Calculated properties

NaH2N (space group P-42_1m), -1.5% (001) biaxial strain | HSE06+D3 | frequency of the lowest Γ-point optical mode (negative values denote imaginary frequencies): 142.4 1/cm
LiHfRhPb (space group F-43m) | PET-OMAD-S (machine-learned potential) | vL (polycrystal): 3.949 km/s | vt (polycrystal): 1.998 km/s | Debye temperature derived from elastic moduli: 260.0 K
HfH2Se2 (space group C2/m) | HSE06+D3(BJ) | average volume per atom: 19.9 A^3/atom
Sn6Se5Te (space group C2/m) | LDA (remark: doubtful: it includes the strain energy of another functional's geometry) | formation energy: -0.38 eV atom⁻¹
Cs2Na2PoTe (space group Imma) | HSE06 | average volume per atom: 42.1 A^3/atom
TiCuIn (space group P6_3/mmc) | mBEEF | formation energy: -0.18 eV atom⁻¹
Mo3S2Se2Te2 (space group P3m1) | r2SCAN+rVV10 | average volume per atom: 21.3 A^3/atom
TaNi5 (space group P-62m) | HSE06 | electronic density of states near the Fermi level (within about 0.2 eV): 0.525 states/eV per atom | arithmetic mean of the Voigt and Reuss shear moduli: 75.23 GPa | Young's modulus E in the Hill approximation: 203.6 GPa | stiffness matrix element C11: 327.8 GPa | stiffness matrix element C12: 207.0 GPa | stiffness matrix element C13: 150.6 GPa